Calculated properties

When HfTiVInC (Pmmm) is calculated with RPA@r2SCAN (remark: doubtful: the cell and its end members may not have kept one structure), the energy of mixing from HfTi2InC and HfV2InC in the P4/mmm structure is -16.11 meV/atom.